{"formula": "TiOSCl6", "sg": "P-1", "xc": "r2SCAN+U+rVV10", "effective mass of holes at 19° to the b-axis [m0]": 2.1, "hole effective mass at 22° from the a* axis [m0]": 2.6, "hole effective mass at 2° from the c* axis [m0]": 49}
{"formula": "LaPd3Ge", "sg": "Cmcm", "xc": "r2SCAN", "bulk modulus K [GPa]": 121}